Calculated properties

With LAK on r²SCAN geometries, we obtain for a Zn atom (bonded to 4 O at 1.91 to 2.18 Å) in low-density non-crystalline InGaZnO4 (mass density 5.24 g/cm³) (quenched sample no. 3, free of defects) (remark: such values missed their lab check; a learned potential made the glass) a ⁶⁷Zn quadrupole coupling C_Q (eQV_zz/h) of 27.6 MHz.